Calculated properties

crystal	symmetry	case	functional	result
GdO (gadolinium oxide)	P3̄m1, No. 164	-	r2SCAN+rVV10	E_form -3.10 eV/atom
RuBe₂H₆ (ruthenium beryllium hydride)	R3̄, No. 148	neutral vacancy on the Ru sublattice	r2SCAN	ΔM_tot per vacancy 0.00 μ_B